DFT results

| crystal | case | method | remark | result |
|---|---|---|---|---|
| the reaction CH2C* → CHC* + H* on Si-terminated C49-TiSi2(021) (axes a < c < b) | - | optB88-vdW//rev-vdW-DF2 | the same calculation in rev-vdW-DF2 missed its lab check | E_a from the adsorbed reactant 0.80 eV |
| F-transfer step from adsorbed Al(CH3)F2 to the Mo(111) surface, Al(CH3)F2* → Al(CH3)F* + F* | - | RPBE//rev-vdW-DF2 | - | E_a from the adsorbed reactant 0.72 eV; E_a,app (from the gas-phase reactant) -1.42 eV |
| the reaction CH3CH* → CH3* + CH* on Ru(10-15) | - | r²SCAN+rVV10//rev-vdW-DF2 | the same calculation in rev-vdW-DF2 missed its lab check | E_a from the adsorbed reactant 0.92 eV |
| the reaction EtCpH* → (EtCp)* + H* on Al/Co-terminated CoAl(110) | EtCpH: 1-ethylcyclopentadiene | r²SCAN+rVV10//rev-vdW-DF2 | the same calculation in rev-vdW-DF2 missed its lab check; the slab's lower magnetic state isn't used | E_a from the adsorbed reactant 0.73 eV; E_a,app (from the gas-phase reactant) -1.66 eV |
| splitting of CHC(O)CF(O)O* into co-products CHCO* and OCFO* on the (111) face of copper | - | r²SCAN+rVV10//rev-vdW-DF2 | the same calculation in rev-vdW-DF2 missed its lab check | E_a from the adsorbed reactant 0.51 eV |
| the reaction SiC* → C* + Si* on Rh(111) | - | r²SCAN+rVV10//rev-vdW-DF2 | the same calculation in rev-vdW-DF2 missed its lab check; the slab's lower magnetic state isn't used | E_a from the adsorbed reactant 0.22 eV |
| reaction HCl* → Cl* + H* on Si-terminated tetragonal MoSi2(112) precovered with 4.8 Si per nm² | 1.24 nm² cell | rev-vdW-DF2 | this method missed its lab check on clean surfaces' barriers | E_a from the adsorbed reactant 0.12 eV; E_a,app (from the gas-phase reactant) -0.23 eV; difference in gas-referenced transition-state energy between the covered and clean surfaces (covered − clean) -0.17 eV |
| cyclo[CH2CH2CHCHCH]* → CpH* + H* on W(110) | - | optB88-vdW//rev-vdW-DF2 | the same calculation in rev-vdW-DF2 missed its lab check | E_a from the adsorbed reactant 0.19 eV |
| elementary step CH2C* + * → CHC* + H* on Al3Ti(110) with Al termination | - | optB88-vdW//rev-vdW-DF2 | the same calculation in rev-vdW-DF2 missed its lab check | E_a from the adsorbed reactant 1.23 eV |
| dissociation of adsorbed CH3CH2CH3 into adsorbed CH3CH2CH2 and H on the Al/Ni-terminated NiAl(110) surface | - | optB88-vdW//rev-vdW-DF2 | the same calculation in rev-vdW-DF2 missed its lab check | E_a from the adsorbed reactant 1.45 eV; E_a,app (from the gas-phase reactant) 1.10 eV |
| reaction Al(dmap)Cl* → Al(dmap)* + Cl* on Al-terminated θ-CuAl2(001) | dmap: 1-dimethylamino-2-propoxide | r²SCAN+rVV10//rev-vdW-DF2 | the same calculation in rev-vdW-DF2 missed its lab check; the surface itself rearranges; an earlier saddle may be higher | E_a from the adsorbed reactant 0.58 eV |
| splitting of CCHCHCCHO* into co-products CCHCHC* and HCO* on the (111) face of iridium | - | rev-vdW-DF2 | this method missed its lab check | E_a from the adsorbed reactant 0.66 eV |
| dissociation of adsorbed N2 to 2 adsorbed N atoms on the Si termination of PtSi(011) (cell with b < a < c) | - | optB88-vdW//rev-vdW-DF2 | the same calculation in rev-vdW-DF2 missed its lab check; a structure isn't fully relaxed; the surface itself rearranges; a much lower path may exist | E_a from the adsorbed reactant 3.15 eV; E_a,app (from the gas-phase reactant) 3.00 eV |